DFT results

[r²SCAN] orthorhombic TaIr in Pmma: G = 93 GPa, elastic modulus = 253 GPa
[r²SCAN] Ti2TaC2 in C2/c: G = 137 GPa, elastic modulus = 335 GPa
[r²SCAN] chalcopyrite ZnGeP2 in I-42d: G = 55 GPa, elastic modulus = 136 GPa
[r²SCAN] orthorhombic BaSc2Te4 in Pnma: G = 26 GPa, elastic modulus = 65 GPa
[r²SCAN] Sr2LaSi4 in Immm: G = 42 GPa, elastic modulus = 101 GPa
[r²SCAN] CdGa2SnAs4 in I-4: G = 35 GPa, elastic modulus = 89 GPa
[r²SCAN] rhombohedral ordered CdSe0.2S0.8 in R3m: G = 17 GPa, elastic modulus = 46 GPa
[r²SCAN] orthorhombic RbFe2Te3 in Cmcm: G = 8 GPa, elastic modulus = 21 GPa
[r²SCAN] tetragonal BaZnAsF in P4/nmm: G = 31 GPa, elastic modulus = 79 GPa
[r²SCAN] LaAu4In2 in I4/mmm: G = 29 GPa, elastic modulus = 80 GPa
[r²SCAN] tetragonal ZrCuSi2 in P4/nmm: G = 93 GPa, elastic modulus = 228 GPa
[r²SCAN] CaWN3 in C2/m: G = 43 GPa, elastic modulus = 116 GPa
[GGA-PBEsol] orthorhombic MoFeP in Pnma: G = 133 GPa, elastic modulus = 347 GPa
[r²SCAN] rhombohedral ZrTaC2 in R-3m: G = 209 GPa, elastic modulus = 503 GPa
[r²SCAN] monoclinic La5Os2O12 in C2/m: G = 60 GPa, elastic modulus = 159 GPa
[r²SCAN] low-cristobalite GaPO4: G = 25 GPa, elastic modulus = 53 GPa